With r2SCAN+rVV10, we obtain for Pca2₁ ZrO$_{2}$ with La on 12.5% and W on 6.25% of the cation sites (stress-free, one quasi-random Zr26La4W2O64 cell, uniform polarization reversal through the tetragonal structure) (remark: this method missed its lab check; the path passes a structure below both polar states; probably an upper bound; the tetragonal structure is distorted; real films switch at far lower fields) an ideal coercive field from the steepest point of the switching energy profile, forward of 8.2 MV/cm and an intrinsic coercive field for backward switching, from the steepest slope of the energy path of 9.6 MV/cm.

Calculations on wurtzite GaN with Be on 8.33% of the cation sites and Ti on 8.33% of the cation sites (stress-free, one quasi-random Ga40Be4Ti4N48 cell, uniform polarization reversal through the layered hexagonal structure) with DFT (LDA) (remark: the same calculation in r2SCAN+rVV10 missed its lab check; real films switch at far lower fields) yield an ideal coercive field from the steepest point of the switching energy profile, forward of 31.1 MV/cm and an intrinsic coercive field for backward switching, from the steepest slope of the energy path of 29.7 MV/cm.

Calculations on vacancy-compensated Zn-doped Pca2₁ ZrO$_{2}$, Zn on 3.12% of cation sites and vacancies on 1.56% of O sites ((001) film at 0% biaxial strain, one quasi-random Zr31ZnO63 cell, uniform polarization reversal with the polar and spacer layers swapping roles) with DFT-PBEsol (remark: the same calculation in r2SCAN+rVV10 missed its lab check; real films switch at far lower fields) yield an ideal coercive field from the steepest point of the switching energy profile, forward of 8.4 MV/cm and an intrinsic coercive field for backward switching, from the steepest slope of the energy path of 6.0 MV/cm.

With DFT (LDA), we obtain for vacancy-compensated In-doped Pca2₁ HfO$_{2}$, In on 6.25% of cation sites and vacancies on 1.56% of O sites ((001) film at 0% biaxial strain, one quasi-random Hf30In2O63 cell, uniform polarization reversal through the tetragonal structure) (remark: the same calculation in r2SCAN+rVV10 missed its lab check; real films switch at far lower fields) an ideal coercive field from the steepest point of the switching energy profile, forward of 15.5 MV/cm and an intrinsic coercive field for backward switching, from the steepest slope of the energy path of 15.5 MV/cm.

With DFT-PBEsol, we obtain for AlN (wurtzite), Mg content 8.33% and Hf content 8.33% of cation sites ((0001) film at +1% biaxial strain, one quasi-random Al40Mg4Hf4N48 cell, uniform polarization reversal through the layered hexagonal structure) (remark: the same calculation in r2SCAN+rVV10 missed its lab check; real films switch at far lower fields) an ideal coercive field from the steepest point of the switching energy profile, forward of 22.3 MV/cm and an intrinsic coercive field for backward switching, from the steepest slope of the energy path of 21.8 MV/cm.

Calculations on Ce-substituted Pca2₁ ZrO$_{2}$, 12.5% of cation sites ((001) film at 0% biaxial strain, one quasi-random Zr28Ce4O64 cell, uniform polarization reversal with oxygen crossing the cation planes, through Pbcm) with DFT (LDA) (remark: the same calculation in r2SCAN+rVV10 missed its lab check; real films switch at far lower fields) yield an ideal coercive field from the steepest point of the switching energy profile, forward of 13.9 MV/cm and an intrinsic coercive field for backward switching, from the steepest slope of the energy path of 13.6 MV/cm.

Calculations on vacancy-compensated Ca-doped Pca2₁ HfO$_{2}$, Ca on 6.25% of cation sites and vacancies on 3.12% of O sites ((001) film at 0% biaxial strain, one quasi-random Hf30Ca2O62 cell, uniform polarization reversal through the tetragonal structure) with DFT-r2SCAN (remark: the same calculation in r2SCAN+rVV10 missed its lab check; the tetragonal structure is distorted; real films switch at far lower fields) yield an ideal coercive field from the steepest point of the switching energy profile, forward of 16.1 MV/cm and an intrinsic coercive field for backward switching, from the steepest slope of the energy path of 9.8 MV/cm.

Calculations on AlN (wurtzite), Ca content 16.7% and Zr content 16.7% of cation sites ((0001) film at 0% biaxial strain, one quasi-random Al32Ca8Zr8N48 cell, uniform polarization reversal through the layered hexagonal structure) with DFT-PBEsol (remark: the same calculation in r2SCAN+rVV10 missed its lab check; real films switch at far lower fields) yield an ideal coercive field from the steepest point of the switching energy profile, forward of 24.2 MV/cm and an intrinsic coercive field for backward switching, from the steepest slope of the energy path of 24.4 MV/cm.

With DFT-r2SCAN, we obtain for polar orthorhombic (Pca21) Hf$_{0.5}$Zr$_{0.5}$O$_{2}$ with Y on 3.12% of the cation sites and F on 1.56% of the anion sites (stress-free, one quasi-random Zr16Hf15YO63F cell, uniform polarization reversal with oxygen crossing the cation planes, through Pbcm) (remark: the same calculation in r2SCAN+rVV10 missed its lab check; real films switch at far lower fields) an ideal coercive field from the steepest point of the switching energy profile, forward of 16.1 MV/cm and an intrinsic coercive field for backward switching, from the steepest slope of the energy path of 16.1 MV/cm.

Calculations on polar orthorhombic (Pca21) Hf0.5Zr0.5O2 with Ba on 6.25% of the cation sites and compensating vacancies on 3.12% of the O sites ((001) film at -2% biaxial strain, one quasi-random Hf15Zr15Ba2O62 cell, uniform polarization reversal with oxygen crossing the cation planes, through Pbcm) with DFT (LDA) (remark: the same calculation in r2SCAN+rVV10 missed its lab check; real films switch at far lower fields) yield an ideal coercive field from the steepest point of the switching energy profile, forward of 17.2 MV/cm and an intrinsic coercive field for backward switching, from the steepest slope of the energy path of 19.1 MV/cm.

Calculations on Pca2₁ ZrO$_{2}$ with Sc on 12.5% and W on 6.25% of the cation sites (stress-free, one quasi-random Zr26Sc4W2O64 cell, uniform polarization reversal with oxygen crossing the cation planes, through Pbcm) with DFT-PBEsol (remark: the same calculation in r2SCAN+rVV10 missed its lab check; real films switch at far lower fields) yield an ideal coercive field from the steepest point of the switching energy profile, forward of 15.4 MV/cm and an intrinsic coercive field for backward switching, from the steepest slope of the energy path of 15.7 MV/cm.

Calculations on Al$_{0.75}$Sc$_{0.25}$N (wurtzite), Zn content 2.08% and Hf content 2.08% of cation sites (stress-free, one quasi-random Al34Sc12HfZnN48 cell, uniform polarization reversal through the layered hexagonal structure) with r2SCAN+rVV10 (remark: this method missed its lab check; real films switch at far lower fields) yield an ideal coercive field from the steepest point of the switching energy profile, forward of 16.6 MV/cm and an intrinsic coercive field for backward switching, from the steepest slope of the energy path of 15.6 MV/cm.

Calculations on Pca21 Hf$_{0.5}$Zr$_{0.5}$O$_{2}$ with N replacing 3.12% of the anions and F replacing 3.12% of the anions (stress-free, one quasi-random Hf16Zr16O60N2F2 cell, uniform polarization reversal through the tetragonal structure) with r2SCAN+rVV10 (remark: this method missed its lab check; real films switch at far lower fields) yield an ideal coercive field from the steepest point of the switching energy profile, forward of 14.7 MV/cm and an intrinsic coercive field for backward switching, from the steepest slope of the energy path of 15.3 MV/cm.

Calculations on polar orthorhombic (Pca21) HfO2 with N on 3.12% of the anion sites and compensating vacancies on 1.56% of the O sites ((111) film at -2% biaxial strain, Hf32O61N2 cell, uniform polarization reversal with the polar and spacer layers swapping roles) with DFT-PBEsol (remark: the same calculation in r2SCAN+rVV10 missed its lab check; real films switch at far lower fields) yield an ideal coercive field from the steepest point of the switching energy profile, forward of 12.2 MV/cm and an intrinsic coercive field for backward switching, from the steepest slope of the energy path of 9.1 MV/cm.

With DFT-r2SCAN, we obtain for polar orthorhombic (Pca21) ZrO2 with uncompensated vacancies on 3.12% of the O sites ((001) film at -2% biaxial strain, Zr32O62 cell, uniform polarization reversal with oxygen crossing the cation planes, through Pbcm) (remark: the same calculation in r2SCAN+rVV10 missed its lab check; real films switch at far lower fields) an ideal coercive field from the steepest point of the switching energy profile, forward of 16.0 MV/cm and an intrinsic coercive field for backward switching, from the steepest slope of the energy path of 15.8 MV/cm.

With DFT-r2SCAN, we obtain for vacancy-compensated Ba-doped Pca2₁ Hf$_{0.5}$Zr$_{0.5}$O$_{2}$, Ba on 3.12% of cation sites and vacancies on 1.56% of O sites ((001) film at -3% biaxial strain, one quasi-random Zr16Hf15BaO63 cell, uniform polarization reversal with oxygen crossing the cation planes, through Pbcm) (remark: the same calculation in r2SCAN+rVV10 missed its lab check; real films switch at far lower fields) an ideal coercive field from the steepest point of the switching energy profile, forward of 17.3 MV/cm and an intrinsic coercive field for backward switching, from the steepest slope of the energy path of 18.9 MV/cm.

With r2SCAN+rVV10, we obtain for the polar orthorhombic Pca21 phase of HfO$_{2}$ with sulfur on 6.25% of the anion sites (stress-free, Hf32O60S4 cell, uniform polarization reversal with the polar and spacer layers swapping roles) (remark: this method missed its lab check; real films switch at far lower fields) an ideal coercive field from the steepest point of the switching energy profile, forward of 15.9 MV/cm and an intrinsic coercive field for backward switching, from the steepest slope of the energy path of 15.6 MV/cm.

With r2SCAN+rVV10, we obtain for wurtzite AlN with Mg on 16.7% of the cation sites and Hf on 16.7% of the cation sites ((0001) film at 0% biaxial strain, one quasi-random Al32Mg8Hf8N48 cell, uniform polarization reversal through the layered hexagonal structure) (remark: this method missed its lab check; real films switch at far lower fields) an ideal coercive field from the steepest point of the switching energy profile, forward of 24.0 MV/cm and an intrinsic coercive field for backward switching, from the steepest slope of the energy path of 23.6 MV/cm.

With DFT-r2SCAN, we obtain for wurtzite ZnO with Cd on 8.33% of the cation sites ((0001) film at -3% biaxial strain, one quasi-random Zn44Cd4O48 cell, uniform polarization reversal through the layered hexagonal structure) (remark: the same calculation in r2SCAN+rVV10 missed its lab check; real films switch at far lower fields) an ideal coercive field from the steepest point of the switching energy profile, forward of 53.5 MV/cm and an intrinsic coercive field for backward switching, from the steepest slope of the energy path of 44.5 MV/cm.

Calculations on vacancy-compensated Sc-doped Pca2₁ Hf$_{0.5}$Zr$_{0.5}$O$_{2}$, Sc on 12.5% of cation sites and vacancies on 3.12% of O sites ((001) film at 0% biaxial strain, one quasi-random Hf14Zr14Sc4O62 cell, uniform polarization reversal with the polar and spacer layers swapping roles) with DFT (LDA) (remark: the same calculation in r2SCAN+rVV10 missed its lab check; real films switch at far lower fields) yield an ideal coercive field from the steepest point of the switching energy profile, forward of 7.8 MV/cm and an intrinsic coercive field for backward switching, from the steepest slope of the energy path of 2.8 MV/cm.

Calculations on Pca2₁ HfO$_{2}$ with Sr on 6.25% and W on 6.25% of the cation sites (stress-free, one quasi-random Hf28Sr2W2O64 cell, uniform polarization reversal through the tetragonal structure) with DFT-PBEsol (remark: the same calculation in r2SCAN+rVV10 missed its lab check; real films switch at far lower fields) yield an ideal coercive field from the steepest point of the switching energy profile, forward of 8.6 MV/cm and an intrinsic coercive field for backward switching, from the steepest slope of the energy path of 10.6 MV/cm.

With DFT-PBEsol, we obtain for polar orthorhombic (Pca21) ZrO$_{2}$ with Al on 6.25% of the cation sites and H on 3.12% of the anion sites (stress-free, one quasi-random Zr30Al2O62H2 cell, uniform polarization reversal with the polar and spacer layers swapping roles) (remark: the same calculation in r2SCAN+rVV10 missed its lab check; real films switch at far lower fields) an ideal coercive field from the steepest point of the switching energy profile, forward of 8.2 MV/cm and an intrinsic coercive field for backward switching, from the steepest slope of the energy path of 4.1 MV/cm.

With DFT-PBEsol, we obtain for vacancy-compensated Sr-doped Pca2₁ Hf$_{0.5}$Zr$_{0.5}$O$_{2}$, Sr on 3.12% of cation sites and vacancies on 1.56% of O sites ((111) film at -1% biaxial strain, one quasi-random Zr16Hf15SrO63 cell, uniform polarization reversal with the polar and spacer layers swapping roles) (remark: the same calculation in r2SCAN+rVV10 missed its lab check; real films switch at far lower fields) an ideal coercive field from the steepest point of the switching energy profile, forward of 10.4 MV/cm and an intrinsic coercive field for backward switching, from the steepest slope of the energy path of 8.3 MV/cm.

Calculations on polar orthorhombic (Pca21) Hf0.5Zr0.5O2 with Gd on 12.5% of the cation sites and F on 6.25% of the anion sites (stress-free, one quasi-random Hf14Zr14Gd4O60F4 cell, uniform polarization reversal with the polar and spacer layers swapping roles) with DFT-PBEsol (remark: the same calculation in r2SCAN+rVV10 missed its lab check; real films switch at far lower fields) yield an ideal coercive field from the steepest point of the switching energy profile, forward of 13.8 MV/cm and an intrinsic coercive field for backward switching, from the steepest slope of the energy path of 6.5 MV/cm.

Calculations on Pca2_1 Hf$_{0.5}$Zr$_{0.5}$O$_{2}$:(La,Gd) with 6.25% La and 6.25% Gd on the cation sublattice and 3.12% charge-compensating V_O on the O sublattice (stress-free, one quasi-random Hf14Zr14La2Gd2O62 cell, uniform polarization reversal with oxygen crossing the cation planes, through Pbcm) with DFT-PBEsol (remark: the same calculation in r2SCAN+rVV10 missed its lab check; real films switch at far lower fields) yield an ideal coercive field from the steepest point of the switching energy profile, forward of 18.3 MV/cm and an intrinsic coercive field for backward switching, from the steepest slope of the energy path of 29.4 MV/cm.

Calculations on wurtzite GaN with Li on 4.17% of the cation sites and P on 4.17% of the cation sites (stress-free, one quasi-random Ga44Li2P2N48 cell, uniform polarization reversal through the layered hexagonal structure) with DFT-r2SCAN (remark: the same calculation in r2SCAN+rVV10 missed its lab check; real films switch at far lower fields) yield an ideal coercive field from the steepest point of the switching energy profile, forward of 36.8 MV/cm and an intrinsic coercive field for backward switching, from the steepest slope of the energy path of 37.8 MV/cm.

With DFT-r2SCAN, we obtain for polar orthorhombic (Pca21) Hf$_{0.5}$Zr$_{0.5}$O$_{2}$ with Ta on 12.5% of the cation sites and N on 6.25% of the anion sites (stress-free, one quasi-random Hf14Zr14Ta4O60N4 cell, uniform polarization reversal with oxygen crossing the cation planes, through Pbcm) (remark: the same calculation in r2SCAN+rVV10 missed its lab check; real films switch at far lower fields) an ideal coercive field from the steepest point of the switching energy profile, forward of 15.9 MV/cm and an intrinsic coercive field for backward switching, from the steepest slope of the energy path of 16.0 MV/cm.

With DFT (LDA), we obtain for wurtzite AlN with Be on 16.7% of the cation sites and Sn on 16.7% of the cation sites (stress-free, one quasi-random Al32Be8Sn8N48 cell, uniform polarization reversal through the layered hexagonal structure) (remark: the same calculation in r2SCAN+rVV10 missed its lab check; real films switch at far lower fields) an ideal coercive field from the steepest point of the switching energy profile, forward of 27.0 MV/cm and an intrinsic coercive field for backward switching, from the steepest slope of the energy path of 25.9 MV/cm.

With DFT-r2SCAN, we obtain for polar orthorhombic (Pca21) Hf0.5Zr0.5O2 with uncompensated vacancies on 1.56% of the O sites ((001) film at 0% biaxial strain, one quasi-random Hf16Zr16O63 cell, uniform polarization reversal with oxygen crossing the cation planes, through Pbcm) (remark: the same calculation in r2SCAN+rVV10 missed its lab check; real films switch at far lower fields) an ideal coercive field from the steepest point of the switching energy profile, forward of 16.2 MV/cm and an intrinsic coercive field for backward switching, from the steepest slope of the energy path of 16.3 MV/cm.

Calculations on Al$_{0.67}$Sc$_{0.33}$N (wurtzite), Mg content 4.17% and Si content 4.17% of cation sites (stress-free, one quasi-random Al28Sc16Si2Mg2N48 cell, uniform polarization reversal through the layered hexagonal structure) with DFT-r2SCAN (remark: the same calculation in r2SCAN+rVV10 missed its lab check; real films switch at far lower fields) yield an ideal coercive field from the steepest point of the switching energy profile, forward of 13.0 MV/cm and an intrinsic coercive field for backward switching, from the steepest slope of the energy path of 13.4 MV/cm.

With DFT (LDA), we obtain for Pca2₁ HfO$_{2}$ with Al on 12.5% and W on 6.25% of the cation sites (stress-free, one quasi-random Hf26Al4W2O64 cell, uniform polarization reversal through the tetragonal structure) (remark: the same calculation in r2SCAN+rVV10 missed its lab check; probably an upper bound; the tetragonal structure is distorted; real films switch at far lower fields) an ideal coercive field from the steepest point of the switching energy profile, forward of 12.7 MV/cm and an intrinsic coercive field for backward switching, from the steepest slope of the energy path of 25.7 MV/cm.

Calculations on wurtzite-type AlN with yttrium substituted on 33.3% of the cation sites ((0001) film at +2% biaxial strain, one quasi-random Al32Y16N48 cell, uniform polarization reversal through the layered hexagonal structure) with DFT-r2SCAN (remark: the same calculation in r2SCAN+rVV10 missed its lab check; real films switch at far lower fields) yield an ideal coercive field from the steepest point of the switching energy profile, forward of 23.5 MV/cm and an intrinsic coercive field for backward switching, from the steepest slope of the energy path of 23.9 MV/cm.